Computed values

Compound	Space group	Functional	Volume [Å³/atom]
Cu2Ba3As4	C2/m, monoclinic	PET-OMat-S (machine-learned potential)	28.0
AlGa2In2Sb5	F222, orthorhombic	r2SCAN meta-GGA	31.4